Crystal  Symmetry  Case  Theory  net spin moment [μ_B/atom]
BaSrTiRuO6  #216  +4.5% uniaxial strain along [111]  MS-PBEl  0.20